Formula & Symmetry & Theory & rms displacement of Ge along c at 298 K [Å] & Square root of the mean-square displacement (MSD) of Ge along an axis normal to c at 298 K [Å] \\
\hline
EuIr4In2Ge4 & I-42m & DFT (r2SCAN) & 0.067 & 0.075 \\